DFT-PBEsol predicts that the band of the O-H stretch of OH bonded to Hf and Si (one mode per cell) at the reacting site after the step O-Hf(OMe)3* → O-HfH(OMe)2* + H2C=O (earlier: Hf(OMe)4 monomer binds at O-H and loses OMe as MeOH) on α-cristobalite SiO2(101) with 4.9 single silanols per nm² (1.6 nm² cell) (remark: another conformer than in r2SCAN+rVV10; the product may have lower forms) has a mean length of the stretching bonds of 0.982 Å.